Computed values

We ran r²SCAN on NbMo$_3$S$_8$ (R3m) (remark: doubtful: it includes the strain energy of another functional's geometry) and found that its energy relative to the composition-weighted average of MoS$_2$ and NbS$_2$ in their R3m forms is 3.029 meV per atom.